{"formula": "Zr2Rh", "sg": "No. 140", "case": "after r2SCAN structural relaxation", "xc": "LAK", "remark": "the lattice has imaginary phonons at 295 K in one or more functionals", "Fermi velocity averaged over the Fermi surface [×10⁵ m/s]": 2.97}
{"formula": "B1 ScSe", "case": "after r2SCAN structural relaxation", "xc": "r2SCAN meta-GGA", "remark": "the lattice has imaginary phonons at 295 K in one or more functionals", "Fermi velocity averaged over the Fermi surface [×10⁵ m/s]": 7.05}
{"formula": "ZrNi2Al5", "sg": "I4/mmm", "case": "r2SCAN structure", "xc": "HSE06 hybrid DFT", "Fermi velocity averaged over the Fermi surface [×10⁵ m/s]": 7.49}
{"formula": "KAu4In6", "sg": "No. 187", "case": "after r2SCAN structural relaxation", "xc": "DFT (PBEsol)", "Fermi velocity averaged over the Fermi surface [×10⁵ m/s]": 9.00}